Compound, Space group, Case, Method, Remark, Surface energy γ [J/m2]
V2Pt3, I4/mmm, "(110) slab, slab thickness = 3.8 Å", HSEsol, doubtful: it includes the strain energy of another functional's geometry, 2.9
Li3NbO4, I4/mmm, "(100) slab, slab thickness = 10.2 Å", HSE06, -, 0.5
Sr2AgZn, Amm2, "(010) slab, slab thickness = 9.1 Å", MS0, doubtful: it includes the strain energy of another functional's geometry, 0.6
B20 NiSi, P213, "(001) surface, 11.2 Å film", BLYP, doubtful: it includes the strain energy of another functional's geometry, 0.0